PBEsol predicts that silver cluster (n = 5) on a bare RuO2(110) substrate (adsorption only, no surface reaction) (remark: the same calculation in r2SCAN+rVV10 missed its lab check; the slab's magnetism may be an artefact) has a total energy difference, heaped or upright configuration minus flat-lying configuration of -0.29 eV.
RPBE gives a 5-atom Zn cluster on TiN(111) terminated by a complete NH layer at the positions of the next N layer (adsorption only, no surface reaction) (remark: the same calculation in r2SCAN+rVV10 missed its lab check; an idealized termination) a total energy difference, heaped or upright configuration minus flat-lying configuration of -0.13 eV.
HSE06+D3(BJ)//r2SCAN+rVV10 gives Fe_2 supported on β-Si3N4 (10-10) with 4.5 NH2 per nm² and 4.5 NH per nm² (adsorption only, no surface reaction) (remark: the same calculation in r2SCAN+rVV10 missed its lab check; may include a change of the surface itself; an atom lies within the surface; the program warned about an electronic state; the flat form isn't level) a total energy difference, heaped or upright configuration minus flat-lying configuration of 0.03 eV.
r2SCAN+rVV10 predicts that a 4-atom Sb cluster on bare GaAs(110) (unreacted with the surface) (remark: this method missed its lab check) has a total energy difference, heaped or upright configuration minus flat-lying configuration of 0.75 eV.
RPBE predicts that an adsorbed magnesium cluster of 2 atoms on the clean W-terminated WC(0001) surface (adsorption only, no surface reaction) (remark: the same calculation in r2SCAN+rVV10 missed its lab check; the heaped form may be barely stable, or a saddle) has a total energy difference, heaped or upright configuration minus flat-lying configuration of 1.13 eV.